DFT results

HSE12 predicts that Cs₂SrCdBi₂ [P4̄m2] has a computed direct band gap of 0.894 eV, a hole effective mass mh* harmonically averaged over directions of 0.523 m_0, an isotropic shear modulus μ (Hill approximation) of 8.75 GPa, a polycrystalline Young's modulus (Hill) of 22.20 GPa, an elastic stiffness coefficient c11 of 32.93 GPa and an elastic stiffness coefficient c12 of 10.08 GPa.